Computed values

r2SCAN (VASP) predicts that substitutional B on the C site at the (111) intrinsic stacking fault in C (No. 227) (charge 0, with its carrier, as in a heavily doped crystal) has a relaxation volume far from the fault of 1.7 Å^3.
harmonic transition-state theory on optB88-vdW//rev-vdW-DF2 predicts that the reaction Al(C2H5)3* → Al(C2H5)2* + C2H5* on Al-terminated RuAl(100) precovered with 2.5 (EtCp) per nm² (1.61 nm² cell) (remark: the same calculation in rev-vdW-DF2 missed its lab check on clean surfaces' barriers; the barrier may be far too high, as the path may not begin at the reactant's lowest pose; the layer rearranges into a higher form than its reference, and a lower one may exist; the search may have missed a lower arrangement of the layer; any barrier to entering the layer is left out; no saddle, and the path may rise further; may be too fast, as any rise to the separated fragments isn't counted) has a log10 of the reactive uptake coefficient at 300 °C, excluding site blocking by the layer of -7.0.
RPBE//r2SCAN+rVV10 predicts that the etch step (*Ge)3GeH + Br2(g) → (*Ge)3GeBr + HBr(g) (Br2 replacing H) on H-terminated Ge(111) (one H per surface Ge atom) (1.25 nm² cell) (remark: not checked against measurements) has an E_rxn (non-interacting products minus non-interacting reactants) of -1.67 eV.
r²SCAN predicts that S on C's site next to a vacancy of C in 4H-SiC (P63mc) (4H polytype, charge +2, Cs symmetry, atom: the defect's S, with 4 Si as neighbours) has an on-site force constant along the stiffest axis (all other atoms fixed) of 19.4 eV/Å², an intermediate principal value of the onsite force-constant tensor Φii (all other atoms clamped) of 19.0 eV/Å² and an on-site IFC (softest axis, other atoms fixed) of 13.4 eV/Å².
RPBE on rescaled r2SCAN geometries gives interstitial P in HfN (No. 225) (most stable site, P takes a site of N and pushes that atom out, P next to 1 N, host N displaced off the lattice sites, P taken from PH3 with release of H2) (remark: not checked against measurements; the small cell strains the interstitial, raising its energy) an E_sol (no ZPE) of 6.01 eV and a solution energy E_sol with r²SCAN ZPE of 5.88 eV.
PBEsol on HSE06 geometries predicts that F on O's site next to Y on Hf's site in monoclinic HfO2 (P21/c) (charge +1, spin 1/2, on the O site with 3 Hf at a mean 2.08 Å, about C1 symmetry, nucleus: Y with 6 O at 2.15 to 2.40 Å and 1 F at 2.23 Å, part of the defect, 2.4 Å from the atom with the most spin) (remark: the isotropic part lacks core polarization) has a ⁸⁹Y Fermi contact coupling a_iso of 0.98 MHz and an A_dip(⁸⁹Y) (A∥ = A_iso + 2A_dip) of -0.51 MHz.
PBEsol on r2SCAN geometries predicts that Hf solute in MoSi₂ (No. 139) (rich limits set by the pure elements or spontaneous vacancies, ignoring other compounds) (remark: the same calculation in r2SCAN missed its lab check; may not be converged with the cell's size; this route is in doubt) has a Mo-rich equilibrium activation enthalpy of diffusion via V_Mo, with its most stable site as the zero of energy of 9.79 eV and an equilibrium activation energy for diffusion by the Mo vacancy mechanism, relative to its most stable site (Si-rich limit) of 7.97 eV.
LAK on r2SCAN geometries gives an O atom (bonded to 2 In, 1 Ga and 1 Zn at 1.89 to 2.23 Å) in amorphous In-Ga-Zn oxide (In:Ga:Zn = 2:1:1) (defect-free, quenched sample 8) (remark: such values missed their lab check; a learned potential made the glass) a C_Q(¹⁷O) of 2.23 MHz.
r2SCAN on HSE06 geometries predicts that Al-site Os in wurtzite AlN (charge 0, spin 1/2, about Cs symmetry, nucleus: Al with 4 N at 1.89 to 1.92 Å, 3.3 Å from the atom with the most spin, mean of 2 alike) (remark: the isotropic part lacks core polarization) has an isotropic ²⁷Al HFCC of 6.80 MHz and an axial part b of the aluminum-27 hyperfine interaction (A∥ = A_iso + 2b) of 0.62 MHz.
r2SCAN on HSE06 geometries predicts that a defect pair of Zn-site Ag and Zn-site In in wurtzite ZnO (No. 186) (charge +1, spin 1/2, about C1 symmetry, nucleus: In with 4 O at 2.01 to 2.06 Å, part of the defect, 3.55 Å from the atom with the most spin) has a quadrupolar coupling constant CQ of ¹¹⁵In of -90.4 MHz and a Voronoi spin population of the atom of 0.000 electrons.
PBEsol gives the band of the symmetric N-C stretch of CH3 bonded to N (one mode per cell) at the reacting site after the step SiMe3(NMe2) → SiMe3* + NMe2* on pristine W(110) slab (1.1 nm² cell) (remark: such values missed their lab check in r2SCAN+rVV10; the product may have lower forms) a ν̃_harm of 914 cm-1.
r²SCAN predicts that an O atom (bonded to 3 In and 1 Zn; 2.61 Å from the defect) at an O vacancy (charge +2; the missing O was bonded to 4 In; nearest metals In at 2.4 Å, In at 2.4 Å, In at 2.7 Å, In at 2.9 Å and Zn at 3.6 Å) in a-InZnO (In:Zn = 2:1) (remark: not checked against measurements; a learned potential made the glass; without the cell's charged background, about 0.2 eV higher per unit of positive charge; with the core hole its sign may differ) has an O 1s binding energy shift without final-state effects, relative to the O average in the defect-free film of 0.43 eV and an initial-state O 1s core-level binding energy shift relative to the same atom in the defect-free structure of 0.43 eV.
r2SCAN ΔSCF on r2SCAN+rVV10 geometries gives an N atom (in C11H24HfN3, which has no bond to the surface; bonded to 2 C and Hf; one of 2 alike) of reacted HfCp(NMe2)3 (turned into C11H24HfN3 (with H from the slab, with no bond to the surface)) on TiN(111), with a full layer of O in the places of the next N, and H on one O in three (coverage 0.62 per nm²) (remark: not checked against measurements; an idealized termination; other products may be lower; the hole is probably overscreened in this small cell; a charge-transfer final state, so the main line may lie higher) a core-level N 1s binding-energy shift (relative to N bonded to 2 C and Hf in gaseous HfCp(NMe2)3, a mean over 3 such atoms, after adding the adsorbate-free surface's work function) of 0.33 eV and a final-state (screening) part of the N 1s shift (relative to N bonded to 2 C and Hf in gaseous HfCp(NMe2)3, a mean over 3 such atoms, after adding the adsorbate-free surface's work function) of -1.48 eV.
r2SCAN+rVV10 gives one adsorbed H atom on an Nb(110) substrate (remark: this method missed its lab check on barriers) a minimum activation energy for surface diffusion by hopping of 0.299 eV.
DD-PBE0 on HSE06 geometries gives a defect pair of Ge-site Al and Ge-site Al in rutile GeO₂ (charge 0, spin 1, about Cs symmetry, nucleus: Al with 6 O at 1.82 to 1.98 Å, part of the defect, 1.98 Å from the atom with the most spin) (remark: the isotropic part lacks core polarization) an isotropic ²⁷Al HFCC of -14.3 MHz and an axial part b of the aluminum-27 hyperfine interaction (A∥ = A_iso + 2b) of -0.49 MHz.
ωB97X-D3(BJ) predicts that the gas-phase ligand exchange Sc(Me-amd)Cp2 + SiH2Cl2 → ScCp2Cl + SiH2ClN(C(CH3)(NCH3))(CH3) (Me-amd: N,N'-dimethylacetamidinate) has a Sc–Cl internuclear separation for the new bond in the first-listed product of 2.37 Å, a Sc-Cl Mayer BO (bond formed, product 1) of 1.00, a charge on Sc in the first product from Hirshfeld population analysis of 0.44 e, a Si–N internuclear separation for the new bond in the second-listed product of 1.79 Å, a Mayer bond order (MBO) of the newly formed Si–N bond in the second product of 1.37 and a Hirshfeld partial charge q(Si) in the second product of 0.33 e.